Q: What does DFT-PBE give for Nb$_{2}$O$_{5}$ (niobium pentoxide) [Pbam] ((010) in-plane biaxial strain of +0.75%)?
A: The longest distance from Nb to its first shell of neighbours is 2.104 Å.

Task: estimate the DFT-r2SCAN result for TiNbO$_{4}$ [Pmma].
Answer: longest distance from Nb to its first shell of neighbours 2.072 Å

Task: estimate the DFT-PBE result for Ta$_{2}$NbAsO$_{10}$ [Pm] (pressure: 15 GPa).
Answer: longest distance from Nb to its first shell of neighbours 2.206 Å and change in volume -7.441 %

Q: What does DFT-PBEsol give for Nb$_{2}$W$_{5}$ [C2/m] (+1% strain applied along the [100] axis)?
A: The longest distance from Nb to its first shell of neighbours is 2.795 Å and the mean transverse strain is -0.315 %.

Q: What does DFT-PBEsol give for ScNbGa$_{2}$Sb$_{2}$ [Amm2] ((001) in-plane biaxial strain of +2.4%)?
A: The longest distance from Nb to its first shell of neighbours is 2.953 Å and the strain normal to the (001) plane is -1.827 %.

Q: What does DFT-r2SCAN give for WNbAs₂P₂ [Cm] (uniaxial [001] strain of -1.5%)?
A: The longest distance from Nb to its first shell of neighbours is 3.347 Å and the mean transverse strain is 0.504 %.

Task: estimate the DFT-PBEsol result for Ta$_{3}$NbC$_{4}$ [Cmmm] ((001) in-plane biaxial strain of +3%).
Answer: longest distance from Nb to its first shell of neighbours 2.297 Å and strain normal to the (001) plane -1.843 %

Task: estimate the DFT-PBEsol result for Ta3Nb3AsP5 [Cm] (-1.2% uniaxial strain along [001]).
Answer: longest distance from Nb to its first shell of neighbours 2.577 Å and mean transverse strain 0.403 %

Q: What does PBE+D3(BJ) give for NbWS$_{3}$Te [Pm] ((001) in-plane biaxial strain of +1%)?
A: The longest distance from Nb to its first shell of neighbours is 2.499 Å and the strain normal to the (001) plane is -0.289 %.

Q: What does DFT-r2SCAN give for NbCoCu [Imma] (+1.2% uniaxial strain along [001])?
A: The longest distance from Nb to its first shell of neighbours is 2.979 Å and the mean transverse strain is -0.400 %.

Q: What does DFT-r2SCAN give for TaNbN$_{2}$ [Cm] ((010) in-plane biaxial strain of -2%)?
A: The longest distance from Nb to its first shell of neighbours is 2.177 Å and the strain normal to the (010) plane is 2.447 %.

Task: estimate the DFT-r2SCAN result for KLiNb$_{2}$O$_{6}$ [C2] ((001) in-plane biaxial strain of +0.8%).
Answer: longest distance from Nb to its first shell of neighbours 2.093 Å

Q: What does DFT-r2SCAN give for Nb$_{3}$TaO$_{8}$ [C222] ((100) in-plane biaxial strain of -2%)?
A: The longest distance from Nb to its first shell of neighbours is 2.201 Å and the strain normal to the (100) plane is 1.512 %.

Task: estimate the DFT-PBE result for Hf$_{2}$Nb$_{3}$ [Fmmm] ((100) in-plane biaxial strain of -0.75%).
Answer: longest distance from Nb to its first shell of neighbours 3.449 Å and strain normal to the (100) plane 1.124 %

Task: estimate the DFT-r2SCAN result for HfNb3O8 [Immm].
Answer: longest distance from Nb to its first shell of neighbours 2.139 Å